## gas-phase reaction Zn(acac)2(py) → Zn(acac)2 + pyridine, acac: acetylacetonato, py: pyridine
a collision-limit estimate on PBE0-D3(BJ) results
remark: not checked against measurements; at the collision or kT/h limit
maximum possible log10 k∞ at 200 °C, k∞ in s⁻¹: 13.0

## gas-phase reaction BMe2(hmds) → BMe2 + hmds, hmds: bis(trimethylsilyl)amido
a collision-limit estimate on r²SCAN-D4//PBE0-D3(BJ) results
remark: not checked against measurements
maximum possible log10 k∞ at 200 °C, k∞ in s⁻¹: -32.5
maximum possible log10 k∞ at 300 °C, k∞ in s⁻¹: -23.1
maximum possible log10 k∞ at 400 °C, k∞ in s⁻¹: -16.5

## gas-phase reaction Mo(EtCp)2H2 → Mo(EtCp)2H + H
a collision-limit estimate on ωB97M(2)//PBE0-D3(BJ) results
remark: not checked against measurements
maximum possible log10 k∞ at 200 °C, k∞ in s⁻¹: -15.0
maximum possible log10 k∞ at 300 °C, k∞ in s⁻¹: -9.4
maximum possible log10 k∞ at 400 °C, k∞ in s⁻¹: -5.5

## gas-phase reaction VI4 → VI3 + I
a collision-limit estimate on ωB97M-V//PBE0-D3(BJ) results
remark: not checked against measurements; unsure, as CCSD(T) disagrees
maximum possible log10 k∞ at 200 °C, k∞ in s⁻¹: 3.2
maximum possible log10 k∞ at 300 °C, k∞ in s⁻¹: 5.7
maximum possible log10 k∞ at 400 °C, k∞ in s⁻¹: 7.5

## gas-phase reaction GaEt3(thf) → GaEt3 + THF, thf: tetrahydrofuran
a collision-limit estimate on r²SCAN-D4//PBE0-D3(BJ) results
remark: not checked against measurements; at the collision or kT/h limit
maximum possible log10 k∞ at 300 °C, k∞ in s⁻¹: 13.1

## gas-phase reaction Si3H8 → SiH(SiH3)2 + H
a collision-limit estimate on PBE0-D3(BJ) results
remark: not checked against measurements
maximum possible log10 k∞ at 200 °C, k∞ in s⁻¹: -20.8
maximum possible log10 k∞ at 300 °C, k∞ in s⁻¹: -14.2
maximum possible log10 k∞ at 400 °C, k∞ in s⁻¹: -9.6

## gas-phase reaction Mo(cod)(CO)4 → Mo(CO)4 + cod, cod: 1,5-cyclooctadiene
a collision-limit estimate on r²SCAN-D4//PBE0-D3(BJ) results
remark: not checked against measurements
maximum possible log10 k∞ at 200 °C, k∞ in s⁻¹: -3.7
maximum possible log10 k∞ at 300 °C, k∞ in s⁻¹: 0.5
maximum possible log10 k∞ at 400 °C, k∞ in s⁻¹: 3.5

## gas-phase reaction MnEt(CO)5 → MnEt(CO)4 + CO
a collision-limit estimate on ωB97M(2)//PBE0-D3(BJ) results
remark: not checked against measurements
maximum possible log10 k∞ at 200 °C, k∞ in s⁻¹: 7.1
maximum possible log10 k∞ at 300 °C, k∞ in s⁻¹: 8.9
maximum possible log10 k∞ at 400 °C, k∞ in s⁻¹: 10.2

## gas-phase reaction ReCp(CO)2(PMe3) → ReCp(CO)(PMe3) + CO
a collision-limit estimate on ωB97M(2)//PBE0-D3(BJ) results
remark: not checked against measurements; a ground state's spin is unsure
maximum possible log10 k∞ at 200 °C, k∞ in s⁻¹: -15.8
maximum possible log10 k∞ at 300 °C, k∞ in s⁻¹: -9.8
maximum possible log10 k∞ at 400 °C, k∞ in s⁻¹: -5.6

## gas-phase reaction CoCp(CO)(NH3) → CoCp(NH3) + CO
a collision-limit estimate on PBE0-D3(BJ) results
remark: not checked against measurements; a ground state's spin is unsure
maximum possible log10 k∞ at 200 °C, k∞ in s⁻¹: 3.3
maximum possible log10 k∞ at 300 °C, k∞ in s⁻¹: 5.7
maximum possible log10 k∞ at 400 °C, k∞ in s⁻¹: 7.4

## gas-phase reaction LaCp3(thf) → LaCp3 + THF, thf: tetrahydrofuran
a collision-limit estimate on ωB97M(2)//PBE0-D3(BJ) results
remark: not checked against measurements
maximum possible log10 k∞ at 200 °C, k∞ in s⁻¹: 9.7
maximum possible log10 k∞ at 300 °C, k∞ in s⁻¹: 11.3
maximum possible log10 k∞ at 400 °C, k∞ in s⁻¹: 12.3

## gas-phase reaction PMe2(iPr) → PMe2 + iPr
a collision-limit estimate on r²SCAN-D4//PBE0-D3(BJ) results
remark: not checked against measurements
maximum possible log10 k∞ at 200 °C, k∞ in s⁻¹: -7.7
maximum possible log10 k∞ at 300 °C, k∞ in s⁻¹: -2.9
maximum possible log10 k∞ at 400 °C, k∞ in s⁻¹: 0.5

## gas-phase reaction ScCp2F → ScCp2 + F
a collision-limit estimate on r²SCAN-D4//PBE0-D3(BJ) results
remark: not checked against measurements
maximum possible log10 k∞ at 200 °C, k∞ in s⁻¹: -51.7
maximum possible log10 k∞ at 300 °C, k∞ in s⁻¹: -39.7
maximum possible log10 k∞ at 400 °C, k∞ in s⁻¹: -31.3

## the gas-phase reaction [Ga(NH2)]2 → 2 Ga(NH2)
a collision-limit estimate on ωB97M-V//PBE0-D3(BJ) results
remark: not checked against measurements
maximum possible log10 k∞ at 200 °C, k∞ in s⁻¹: 9.4
maximum possible log10 k∞ at 300 °C, k∞ in s⁻¹: 10.9
maximum possible log10 k∞ at 400 °C, k∞ in s⁻¹: 11.9

## the gas-phase reaction Si(tBu)Cl3 → SiCl3 + tBu
a collision-limit estimate on ωB97M-V//PBE0-D3(BJ) results
remark: not checked against measurements
maximum possible log10 k∞ at 200 °C, k∞ in s⁻¹: -19.5
maximum possible log10 k∞ at 300 °C, k∞ in s⁻¹: -12.5
maximum possible log10 k∞ at 400 °C, k∞ in s⁻¹: -7.6

## gas-phase reaction WO2(OiPr)2 → WO2(OiPr) + OiPr
a collision-limit estimate on r²SCAN-D4//PBE0-D3(BJ) results
remark: not checked against measurements
maximum possible log10 k∞ at 200 °C, k∞ in s⁻¹: -28.8
maximum possible log10 k∞ at 300 °C, k∞ in s⁻¹: -20.2
maximum possible log10 k∞ at 400 °C, k∞ in s⁻¹: -14.1